First-principles data

With LAK on r2SCAN geometries, we obtain for an O atom (neighbours Ga at 1.80 Å (which has 4 O), Ga at 1.85 Å (4 O), Zn at 2.06 Å (4 O); 3.22 Å from the defect) at an O vacancy (charge +2; the missing O was bonded to 2 Ga and 1 Zn; nearest metals Ga at 1.8 Å, Zn at 2.0 Å, Ga at 2.7 Å, Zn at 3.0 Å and Zn at 3.5 Å) in amorphous 1:3:6 indium-gallium-zinc oxide (remark: such values missed their lab check; a learned potential made the glass; includes a lasting rearrangement of the glass; the sign means little, as η is near 1) a ¹⁷O quadrupolar coupling constant C_Q of 4.87 MHz and an electric-field-gradient (EFG) asymmetry η of 0.93.

Calculations on wurtzite AlN with Zn on 16.7% of the cation sites and Zr on 16.7% of the cation sites ((0001) film at -3% biaxial strain, one quasi-random Al32Zn8Zr8N48 cell, single domain) with r2SCAN+rVV10 yield a frozen-ion piezoelectric constant e33 of -0.80 C m⁻², an e33 − e33^(0), with e33^(0) the clamped-ion term of 2.19 C m⁻² and a C33 (clamped-ion) of 459 GPa.